Simulation summary

[vdW-DF2] Cs2Y2S3Te (#156), neutral native Cs interstitial, relative to the pure elements, supercell of 32 atoms (remark: doubtful: it includes the strain energy of another functional's geometry): formation energy = 3.75 eV
[MACE-MPA-0 (machine-learned potential)] SrAu3Ag2 (#191), neutral antisite Ag on the Au sublattice, relative to the pure elements, supercell of 36 atoms: formation energy = 0.29 eV
[PBEsol] BiGaSe3 (P-1), neutral Ga vacancy, 30-atom cell, from the pure elements: formation energy = 2.92 eV
[LDA] Hg4SiSe6 (#9), neutral Si vacancy, relative to the pure elements, supercell of 44 atoms (remark: doubtful: it includes the strain energy of another functional's geometry): formation energy = 2.90 eV
[optPBE-vdW] BaPtZn4 (#51), neutral Ba vacancy, relative to the pure elements, supercell of 24 atoms (remark: doubtful: it includes the strain energy of another functional's geometry): formation energy = 2.60 eV
[r²SCAN+rVV10] Na3Ba3PBi2 (#157), neutral F interstitial defect, relative to the pure elements, supercell of 27 atoms: formation energy = -4.36 eV
[r2SCAN] La2ScPt4Ga3 (#115), neutral C interstitial defect, relative to the pure elements, supercell of 30 atoms: formation energy = 1.13 eV
[MACE-MPA-0 (machine-learned potential)] Ni7Ag2 (P-31m), neutral Ni vacancy (next to 6 Ag and 6 Ni), 27-atom cell, Ni-rich: formation energy = 0.47 eV
[PET-OMAD-S (machine-learned potential)] TiNb14Al (#123), neutral Nb vacancy (site 3 of 5), relative to the pure elements, supercell of 32 atoms: formation energy = 2.57 eV
[PBEsol] AgInGa2 (#123), neutral antisite Ga on the Ag sublattice, relative to the pure elements, supercell of 32 atoms: formation energy = 0.13 eV
[TM] CaMg8Cu4 (#12), neutral Cu vacancy, relative to the pure elements, supercell of 26 atoms (remark: doubtful: it includes the strain energy of another functional's geometry): formation energy = 1.08 eV
[r²SCAN-L] Sc4InAlN6 (#6), neutral Sc vacancy (site 1 of 4), relative to the pure elements, supercell of 24 atoms (remark: doubtful: it includes the strain energy of another functional's geometry): formation energy = 8.95 eV
[r2SCAN] Rb2CdCl2Br2 (#139), neutral Br vacancy, relative to the pure elements, supercell of 35 atoms: formation energy = 3.42 eV
[r2SCAN] SrCaHf2O6 (#44), neutral H interstitial defect, relative to the pure elements, supercell of 30 atoms: formation energy = 3.22 eV
[HSE06+D3(BJ)] TeSe2 (#5), neutral antisite Te on the Se sublattice, 24-atom host supercell, Te-rich regime (remark: doubtful: it includes the strain energy of another functional's geometry): formation energy = -0.01 eV
[SevenNet-0 (machine-learned potential)] Lu2ZnO4 (#12), neutral native Lu interstitial, relative to the pure elements, supercell of 28 atoms: formation energy = -1.43 eV
[optB88-vdW] CsRbHCl (#160), neutral H vacancy, relative to the pure elements, supercell of 28 atoms (remark: doubtful: it includes the strain energy of another functional's geometry): formation energy = 1.61 eV
[r2SCAN] NiIn2GeO6 (#146), neutral antisite Ge on the Ni sublattice, relative to the pure elements, supercell of 40 atoms: formation energy = 1.75 eV
[SOGGA] Mn6N (#12), neutral antisite Mn on the N sublattice, 28-atom host supercell, Mn-rich regime (remark: doubtful: it includes the strain energy of another functional's geometry): formation energy = 2.70 eV
[PBEsol] Pt9NiSi5 (#119), neutral Si vacancy (site 1 of 3), relative to the pure elements, supercell of 30 atoms: formation energy = 2.69 eV
[r2SCAN] Cs2SiH6 (#225), neutral Si vacancy, relative to the pure elements, supercell of 36 atoms: formation energy = 2.25 eV
[PET-MAD-S 1.6 (machine-learned potential)] HfZrTiPd2Ni2As4 (#6), neutral Hf vacancy, relative to the pure elements, supercell of 44 atoms: formation energy = 2.73 eV
[r2SCAN] GeSi5 (#13), neutral antisite Ge on the Si sublattice (site 1 of 3), 48-atom host supercell, Ge-rich regime: formation energy = 0.03 eV
[LDA] Ca2Zn3Ga4Al (#115), neutral Zn vacancy (8-fold site), relative to the pure elements, supercell of 30 atoms (remark: doubtful: it includes the strain energy of another functional's geometry): formation energy = 1.40 eV
[PBEsol] Sc4Co3Ga (#123), neutral Co vacancy (site 1 of 2), relative to the pure elements, supercell of 32 atoms: formation energy = 1.08 eV
[LDA] Sc4As3Se (#221), neutral O interstitial defect, relative to the pure elements, supercell of 32 atoms (remark: doubtful: it includes the strain energy of another functional's geometry): formation energy = -3.03 eV
[r²SCAN+SOC] SrPd3Au2 (#191), neutral native Sr interstitial, relative to the pure elements, supercell of 36 atoms (remark: doubtful: it includes the strain energy of another functional's geometry): formation energy = 0.02 eV
[r2SCAN] TaNb2WC3 (R3m), neutral W-on-Ta antisite, 28-atom cell, from the pure elements: formation energy = 0.84 eV
[PET-OMat-S (machine-learned potential)] Mo4As3P (#6), neutral P vacancy, relative to the pure elements, supercell of 32 atoms: formation energy = 3.23 eV
[SevenNet-0 (machine-learned potential)] Ga7As5Sb2 (#1), neutral antisite As on the Sb sublattice (site 2 of 2), relative to the pure elements, supercell of 28 atoms: formation energy = -0.46 eV
[r2SCAN] Cs2PbCl2At2 (#139), neutral antisite Cl on the At sublattice, relative to the pure elements, supercell of 35 atoms: formation energy = -0.63 eV
[MACE-MPA-0 (machine-learned potential)] SrIrCuO5 (C2/c), neutral O vacancy (site 2 of 3), 32-atom cell, from the pure elements: formation energy = 1.91 eV